First-principles data

Formula  System  Functional  Remark  Initial-state O 1s core-level shift (CLS) from the mean O binding energy in the defect-free film [eV]  Initial-state O 1s core-level binding energy shift relative to the same atom in the defect-free structure [eV]
amorphous InGaZnO4 (cooled at 270 K/ps)  O atom (bonded to 1 In, 1 Ga and 1 Zn; 3.69 Å from the defect) at an O vacancy holding one H (charge +1; as H on metal; the missing O was bonded to 1 In, 1 Ga and 2 Zn; nearest metals Ga at 1.9 Å, Zn at 2.0 Å, In at 2.1 Å, Zn at 2.6 Å and Ga at 3.5 Å)  r²SCAN  not checked against measurements; a learned potential made the glass; without the cell's charged background, about 0.2 eV higher per unit of positive charge; with the core hole its sign may differ  -0.40  0.12